Compound; Space group; Functional; Result
B2 Rh2 Y1; I4/mmm, no. 139; r2SCAN; "interband ε2 (0.5 eV) 14; interband ε2 (0.75 eV) 17; interband ε2 (1 eV) 19; interband ε2 (1.25 eV) 19; interband ε2 (1.5 eV) 13; interband ε2 (2 eV) 15"
Ba2 La2 Ni1 O12 W2; R-3m, no. 166; r2SCAN+U; "electron mass (in the ab plane) 2.0 m_e; electron mass (along c) 27 m_e"
Co5 Pt1; Cmmm, no. 65; r2SCAN; "colour CIELAB (L*) 84; colour CIELAB (a*) 0.00; colour CIELAB (b*) 2; colour CIELAB (C*) 2"
Fe1 Ta6 W5; Immm, no. 71; r2SCAN; "electrons per atom (filled shells, Ta 5d) 4.0; band centre from the Fermi level (filled shells, Ta 5d) -2.28 eV; electrons per atom (filled shells, W 5d) 5.0; band centre from the Fermi level (filled shells, W 5d) -2.14 eV; electrons per atom (filled shells, Fe 3d) 6.8; band centre from the Fermi level (filled shells, Fe 3d) -1.93 eV"
L21 Ru2CrSn; -; r2SCAN; net moment 0.0 μB/atom
Sr3YFe2O9; P-3m1; r2SCAN+U; "log moment slope with log volume 0.46; hydrostatic bulk modulus 131 GPa"
Ce1 Cs3 Er2 S6; C2/m, no. 12; r2SCAN+rVV10; "electron mass (along b) 0.50 m_e; electron mass (at 6° from a) 0.51 m_e; electron mass (at 6° from the normal to the ab plane) 0.59 m_e"
La17Al4Ge9N33; F-43m; r2SCAN; calculated band gap 2.3 eV
Hg4 K1 Na2; I4/mmm, no. 139; r2SCAN; resistivity times mean free path along worst axis 31.6 ×10⁻¹⁶ Ω m²
Fr2 I6 Zr1; Fm-3m, no. 225; r2SCAN+rVV10; "electron density of states mass 4.3 m_e; effective density of conduction states at 300 K 2.3e+20 per cm³; distance to the next conduction band 0.00 eV; hole mass 1.2 m_e; hole density of states mass 4.7 m_e; effective density of valence states at 300 K 2.6e+20 per cm³"
ilmenite-type MnSnO3; -; GW (G0W0@r2SCAN); "calculated least direct gap 2.60 eV; calculated band gap with spin-orbit coupling 2.52 eV; quasiparticle weight at valence top 0.73; quasiparticle weight at conduction bottom 0.82"
KTl2PO4; Pmn21; r2SCAN+rVV10 shifted to the HSE06 gap; "calculated onset above band gap 0.96 eV; onset of direct absorption at 10 per μm 4.12 eV; direct absorption at 589 nm 0.00 per μm; efficiency of an ideal solar cell 0.5 μm thick by direct absorption 5.3 %"
Ba1 O8 P2 Th1; C2, no. 5; r2SCAN shifted to the HSE06 gap; "refractive index at long wavelengths 1.70; electronic permittivity 2.88; refractive index at 589 nm 1.71; birefringence at long wavelengths 0.052; birefringence at 589 nm 0.054; Abbe number 70"
Au2 Hf1 Mg1; Fm-3m, no. 225; r2SCAN; "mean Bader charge (Mg) 1.61 e; mean Bader charge (Hf) 1.79 e; mean Bader charge (Au) -1.70 e"
Fe3 O13 P3 Pb1; P21/m, no. 11; r2SCAN+U; mean electron mass 4.50 m_e
Mg1 Se2 Zn1; Pmn21, no. 31; r2SCAN + spin-orbit coupling; "valence split off energy 0.36 eV; valence spin splitting 0.00 meV; valence spin splitting coefficient α 0.06 eV Å; conduction spin splitting 0.00 meV"
Ag1 Cu3; Imma, no. 74; r2SCAN; "mean Bader basin volume (Cu) 12.0 Å³; mean Bader basin volume (Ag) 15.8 Å³"
Be1 Cl6 Ge1 Rb2; R3m, no. 160; r2SCAN+rVV10; distance to the next valence band 1.32 eV
O4 Sr1 Te1; Pbcn, no. 60; r2SCAN; "field gradient Vzz (Sr) 5.84 ×10²¹ V/m²; field gradient's asymmetry (Sr) 0.95; quadrupole coupling size (Sr) 43.1 MHz; highest NQR line (Sr) 6.62 MHz; field gradient Vzz (Te) 10.4 ×10²¹ V/m²; field gradient's asymmetry (Te) 0.61"
Cl6 Hg1 Rb2 Sr1; P21/c, no. 14; r2SCAN+rVV10; energy of formation -2.0 eV/atom
Al13 Pd2; P-1, no. 2; r2SCAN; "nearest neighbours (Pd–Al) 2.64 Å; nearest neighbours (Al–Al) 2.72 Å"
Hf1 K1 Rb1 Te3; P21/m, no. 11; r2SCAN+rVV10; "mean Bader charge (Rb) 0.78 e; mean Bader charge (K) 0.78 e; mean Bader charge (Hf) 1.88 e; mean Bader charge (Te) -1.15 e"
Al1 La12 Si5; Immm, no. 71; r2SCAN; "absorption of a small sphere in water (400 to 700 nm) 17 μm²/μm³; absorption of a small sphere in water (700 to 1350 nm) 4.7 μm²/μm³"
Ca1 O11 Si4 V1; Pna21, no. 33; r2SCAN+U; "largest spin moment within a sphere 0.71 μB; mean spin splitting in the top 1 eV of filled states 0.001 eV; mean spin splitting in the bottom 1 eV of empty states 0.002 eV; best other order less best altermagnet 0.0 meV per magnetic atom"
Y2Ag5F12; C2/m; r2SCAN; density 5.25 g/cm³
Co1 Fe1 Zr2; P4/mmm, no. 123; r2SCAN; "electrons per atom (filled shells, Zr 4d) 3.2; band centre from the Fermi level (filled shells, Zr 4d) -2.23 eV; electrons per atom (filled shells, Fe 3d) 6.9; band centre from the Fermi level (filled shells, Fe 3d) -1.57 eV; electrons per atom (filled shells, Co 3d) 7.8; band centre from the Fermi level (filled shells, Co 3d) -2.26 eV"
BaPt5Sn2; Immm; r2SCAN; "interband ε2 (0.5 eV) 78; interband ε2 (0.75 eV) 46; interband ε2 (1 eV) 33; interband ε2 (1.25 eV) 27; interband ε2 (1.5 eV) 26; interband ε2 (2 eV) 22"
CrRh; Pmma; r2SCAN; nearest neighbours (Cr–Rh) 2.62 Å
Mg4 Ni1 Pt15; P4/mmm, no. 123; r2SCAN; net moment 0.0 μB/atom
K2 Se6 Sn1 U2; C2/m, no. 12; r2SCAN+rVV10; volume 32 Å³/atom
Sc6FeBi2; P-62m; r2SCAN; "unscreened plasma energy of free electrons 1.71 eV; least unscreened plasma energy over polarisations 1.66 eV; lowest plasmon 14.52 eV; sunlight absorbed by an opaque piece 51 %; daylight through a 10 nm film 33 %; width of hyperbolic range 0.00 eV"
B1 Cu1 Hg2 S4; I-4, no. 82; HSE06; calculated band gap 1.2 eV